DFT results

r2SCAN ΔSCF on r2SCAN+rVV10 geometries run on C-type (bixbyite) In₂O₃(111) without adsorbates, F atom (bonded to 3 In of the surface) of reacted ClF3 (split into ClF2 (on In and O) and F (on In)), adsorbed at a surface density of 0.56 × 10¹⁴ per cm² (remark: its lab check passed, but had no case like this; other products may be lower) finished: EB(F 1s) (adsorbate-free surface E_vac = 0, calibrated to one experimental line) = 689.66 eV
HSE06 ΔSCF on r2SCAN+rVV10 geometries run on anatase TiO₂(001) hydroxylated to 4.7 terminal OH groups/nm², F atom (in F3Ti; bonded to Ti; one of 3 alike) of the adsorbed product of the step O-H* + TiF4 → O-TiF3* + HF, adsorbed at a surface density of 0.78 × 10¹⁴ per cm² (remark: its lab check passed, but had no case like this; the real surface's full reconstruction is left out; the product may have lower forms) finished: EB(F 1s) (adsorbate-free surface E_vac = 0, calibrated to one experimental line) = 690.06 eV
PBEsol ΔSCF on r2SCAN+rVV10 geometries run on fluorinated (-111) surface of monoclinic HfO₂ with 18.3 F atoms per nm², surface F atom (bonded to Hf; 0.5 Å below the adsorbate-free surface's top heavy atom) beside intact adsorbed H2S, adsorbed at a surface density of 0.76 × 10¹⁴ per cm² (remark: its lab check passed, but had no case like this; the surface is metastable, as it has a lower form; a bond of the surface opens) finished: EB(F 1s) (adsorbate-free surface E_vac = 0, calibrated to one experimental line) = 691.07 eV
HSE06 ΔSCF on r2SCAN+rVV10 geometries run on bare bixbyite Y2O3(111), F atom (in F5Mo; bonded to Mo, and to Y of the surface) of reacted MoF6 (split into F5Mo (on O and Y) and F (on Y)), coverage 0.52 per nm² (remark: its lab check passed, but had no case like this; other products may be lower; less sure, as electrons probably drifted into a level that the hole pulls down) finished: EB(F 1s) (adsorbate-free surface E_vac = 0, calibrated to one experimental line) = 690.45 eV
r2SCAN ΔSCF on r2SCAN+rVV10 geometries run on (-111)-oriented monoclinic ZrO₂ after surface hydroxylation (4.5 × 10¹⁴ OH/cm² in bridging sites), F atom (bonded to C; one of 7 alike) of intact adsorbed octafluorocyclobutane, adsorbed at a surface density of 0.75 × 10¹⁴ per cm² (remark: its lab check passed, but had no case like this) finished: EB(F 1s) (adsorbate-free surface E_vac = 0, calibrated to one experimental line) = 694.19 eV
PBEsol ΔSCF on HSE06 geometries run on SiO₂/Si(001), added F atom (bonded to 1 Si at 1.58 Å; 3.0 Å into the amorphous SiO2 from the interface) at a regular Si-Si bond with added 2 F (charge 0; 1.1 Å into the amorphous SiO2 from the interface) in a stack (remark: atoms' shifts narrowly missed their lab check; one small model of the interface; atoms move off their sites) finished: F 1s peak position in binding energy (zero at the Si VBM, one-point experimental calibration) = 686.31 eV
r2SCAN ΔSCF on r2SCAN+rVV10 geometries run on bare W(110), F atom (bonded to H, and to W of the surface) of intact adsorbed HF, coverage 0.88 per nm² (remark: its lab check passed, but had no case like this; at best metastable, as a reacted form is lower) finished: F 1s core-level binding energy relative to EF (calibrated against one experimental peak) = 686.20 eV
PBEsol ΔSCF on r2SCAN+rVV10 geometries run on (0001) face of hexagonal-phase La₂O₃ after hydroxylation, with OH at an areal density of 10.0 nm⁻², F atom (in F5W; bonded to W; F-W 1.90 Å; one of 2 alike) of the adsorbed product of the step O-H* + WF6 → O-WF5* + HF, adsorbed at a surface density of 0.83 × 10¹⁴ per cm² (remark: its lab check passed, but had no case like this; one of several forms of this termination; the surface is metastable, as it has a lower form; the product may have lower forms; a little less sure, as it converged slowly) finished: EB(F 1s) (adsorbate-free surface E_vac = 0, calibrated to one experimental line) = 687.75 eV